TiCrMnAl (F-43m), (110) surface, 8.4 Å film by DFT (r2SCAN) (remark: doubtful) → work function Φ 4.40 eV
Ba2SrZn2Ga2 (R-3m), (11-20) surface, 4.5 Å film by optB88-vdW (remark: doubtful) → work function Φ 2.76 eV
(101̄0) ZrPtSi surface (P6₃mc, hexagonal), 7.3 Å slab by DFT (PBEsol) → work function Φ 4.96 eV
(112̄0) FePd₃ surface (R3̄m, rhombohedral), 6.8 Å slab by DFT (LDA) → work function Φ 4.73 eV
MoCr, (010) film, about 11 Å thick ({110} on the underlying cubic axes), with V for the outermost Cr by DFT (LDA) → work function Φ 4.93 eV
(0001) Pt₇Au₂ surface (P3̄1m, trigonal), 20.6 Å slab by DFT (r2SCAN) → work function Φ 5.79 eV
Ta2S, sheet by r²SCAN+SOC → work function Φ 3.82 eV
(110) Zr₃Ti₂Ag surface (P4/mmm, tetragonal), 4.3 Å slab by DFT (PBEsol) → work function Φ 3.94 eV
(100) Mg₈Pt₂Bi₃ surface (Cmmm, orthorhombic), 13.4 Å slab by hybrid DFT (HSE06) → work function Φ 3.79 eV
(101) Mn₂FeAl₃ surface (P4/mmm, tetragonal), 5.4 Å slab by DFT (r2SCAN) (remark: doubtful) → work function Φ 4.04 eV
(010) PtNi₂Cu₃ surface (Cm, monoclinic), 7.8 Å slab by BEEF-vdW → work function Φ 4.81 eV
(112̄0) NbW₂AlN₄ surface (P3m1, trigonal), 7.5 Å slab by DFT (PBEsol) → work function Φ 3.84 eV
CaPt2AlSi (P4/nmm), (100) surface, 8.3 Å film by r²SCAN+SOC → work function Φ 3.98 eV
TiVN (P3m1), (11-20) surface, 7.2 Å film by DFT (PBEsol) → work function Φ 3.37 eV
ScIrGa₂, (110)-oriented film, thickness ≈ 8 Å, indices referred to the ordered cell, Hf substituted for the outermost Sc by DFT (PBEsol) → work function Φ 3.83 eV
(110) V₄Mo₅ surface (I4/mmm, tetragonal), 19.4 Å slab by hybrid DFT (HSE06) → work function Φ 4.70 eV
(110) Ti₄RuAg surface (P4/mmm, tetragonal), 4.2 Å slab by HSEsol → work function Φ 4.17 eV
BaLa2O2 (I4/mmm), (101) surface, 4.1 Å film by DFT (PBEsol) → work function Φ 2.25 eV
TaSn₂SSe₅ (Cm, monoclinic), ultrathin sheet, 1 layer thick by r²SCAN+D3(BJ)-ATM (remark: doubtful) → work function Φ 5.34 eV
(112̄0) TaWMo₂P₄ surface (P3m1, trigonal), 8.1 Å slab by vdW-DF3-opt1 → work function Φ 4.68 eV
HfZrS₂Te₂, Bi_{Te} (next to 2 Hf and 1 Zr) in a sheet, 12.5% Bi substitution by optB88-vdW → work function Φ 5.20 eV
PdAg₄Sn, (100)-oriented film, thickness ≈ 9 Å, indices referred to the ordered cell, Cu substituted for the outermost Ag by DFT (PBEsol) → work function Φ 4.77 eV
(101) ThAsS surface (P4/nmm, tetragonal), 10.7 Å slab by DFT (r2SCAN) → work function Φ 3.98 eV
HfAuN (I4/mmm), (100) surface, 7.7 Å film by hybrid DFT (HSE06) (remark: doubtful: this k-mesh is coarse for a metal) → work function Φ 3.72 eV
(112̄0) Pt₂SnBi surface (P6̄m2, hexagonal), 6.4 Å slab by AM05 → work function Φ 4.18 eV
(100) Cu₂AlTeSe₂ surface (Cmc2₁, orthorhombic), 11.8 Å slab by WC → work function Φ 5.51 eV
(100) HfTiCu surface (P4/nmm, tetragonal), 7.6 Å slab by optB88-vdW → work function Φ 3.74 eV
(112̄0) WMoGe₂ surface (P6̄m2, hexagonal), 11.1 Å slab by DFT (PBEsol) → work function Φ 4.45 eV
Y2ZrN3 (P-3m1), (10-10) surface, 11.6 Å film by DFT (PBEsol) → work function Φ 3.37 eV
ZrPd₂In, (110)-oriented film, around 7 angstroms thick, outermost indium swapped out for lead by DFT (PBEsol) → work function Φ 4.13 eV
(100) YCoGe₂ surface (Cmcm, orthorhombic), 10.2 Å slab by SG4 → work function Φ 4.05 eV
WCrFeAl (F-43m), (110) surface, 6.2 Å film by DFT (PBEsol) → work function Φ 4.90 eV